First-principles data

[PBE0@PBE] BeZn2S2Se (010) (#44), slab thickness = 16.7 Å: CBM depth below vacuum = 2.48 eV
[HSE06] ordered AlAs0.5Sb0.5 (11-20) (#160), slab thickness = 8.5 Å: CBM depth below vacuum = 3.94 eV
[PBE] ordered SnS0.5Se0.5 (11-20) (#166), slab thickness = 8.3 Å: CBM depth below vacuum = 3.73 eV
[PBEsol] ZrSSe, two-dimensional (2D) nanosheet: CBM depth below vacuum = 5.37 eV
[PBE] B3AlP2As2 (010) (#8), slab thickness = 8.5 Å: CBM depth below vacuum = 4.74 eV
[rSCAN] SiS2 (P42/nmc), sheet, 3 layers: CBM depth below vacuum = 3.98 eV
[r2SCAN+D4] tetragonal MgF2 (110), slab thickness = 16.4 Å: CBM depth below vacuum = 2.33 eV
[PBE] Al4P2AsSb (Cm), (010) surface, 6.1 Å film: CBM depth below vacuum = 5.04 eV
[rev-vdW-DF2] Cd3S2Te (11-20) (#164), slab thickness = 4.0 Å: CBM depth below vacuum = 3.79 eV
[PBEsol+D3(BJ)] δ-GaSe, two-dimensional (2D) nanosheet, 1 monolayer: CBM depth below vacuum = 3.61 eV [measured: GaSe (phase not stated): electron affinity 3.35 eV]
[optB86b-vdW] Rb3Bi (0001) (#194), slab thickness = 11.6 Å: CBM depth below vacuum = 2.35 eV
[r2SCAN+D3(BJ)] GaS (#186), two-dimensional (2D) nanosheet, 3 ML: CBM depth below vacuum = 3.82 eV
[HSE06@PBE] orthorhombic CaCl2 (010) (#58), slab thickness = 13.0 Å: CBM depth below vacuum = 2.10 eV
[PBE] CsTlI2 (P-3m1), (10-10) surface, 9.0 Å film: CBM depth below vacuum = 2.51 eV
[PBEsol] ordered CsO3Br0.5Cl0.5 (010) (#8), slab thickness = 12.8 Å: CBM depth below vacuum = 2.32 eV
[PBE0@PBE] KNaTe (001) (#62), slab thickness = 18.8 Å: CBM depth below vacuum = 1.28 eV
[PBEsol] ordered Cd0.5Zn0.5Se (010) (#8), slab thickness = 4.1 Å: CBM depth below vacuum = 3.57 eV
[PBE0@PBE] ordered Hf0.5Zr0.5O2 (100) (#59), slab thickness = 5.4 Å: CBM depth below vacuum = 1.15 eV
[r2SCAN+rVV10] ordered PbTe0.25S0.25Se0.5 (100) (#139), slab thickness = 15.4 Å: CBM depth below vacuum = 3.80 eV
[PBEsol] ordered W0.5Mo0.5Se1.5Te0.5, two-dimensional (2D) nanosheet (remark: doubtful): CBM depth below vacuum = 4.00 eV
[revPBE] ordered CdSe0.8Te0.2 (100) (#119), slab thickness = 4.5 Å: CBM depth below vacuum = 3.56 eV
[r2SCAN+D3(BJ)] KNa2Cl3 (010) (#71), slab thickness = 14.8 Å: CBM depth below vacuum = 0.93 eV
[PBEsol] ordered Ag2Se0.5Te0.5 (010) (#7), slab thickness = 4.3 Å: CBM depth below vacuum = 3.66 eV
[optB88-vdW] WMoS2Te2 (Pm), sheet, 1 layer (remark: doubtful): CBM depth below vacuum = 4.98 eV
[PBEsol] AlN (Fm-3m), (110) surface, 21.5 Å film: CBM depth below vacuum = 3.35 eV [measured: AlN (wurtzite, P63mc): electron affinity 1.9 eV (298 K)]
[WC] BiS2 (C2/m), (001) surface, 13.2 Å film: CBM depth below vacuum = 3.80 eV
[PBE+D3(BJ)] SnSSe (#10), two-dimensional (2D) nanosheet, 3 ML: CBM depth below vacuum = 5.29 eV
[PBE+D3(BJ)] ordered Sn0.5Ge0.5S0.5Se1.5 (#8), two-dimensional (2D) nanosheet, 1 monolayer (remark: doubtful): CBM depth below vacuum = 5.62 eV
[vdW-DF-cx] diamond cubic Si (110), 9.6-Å-thick slab passivated with hydrogen: CBM depth below vacuum = 3.74 eV
[PBE] ordered Ga0.5In0.5As0.5Sb0.5 (11-20) (#160), slab thickness = 4.4 Å: CBM depth below vacuum = 3.76 eV
[PBE] wurtzite CdSe (11-20), slab thickness = 4.3 Å: CBM depth below vacuum = 3.67 eV [measured: CdSe (P63mc): electron affinity 4.95 eV (approximate value)]
[revPBE+D3(BJ)] In5P4As (I-4m2), (100) surface, 8.5 Å film: CBM depth below vacuum = 3.94 eV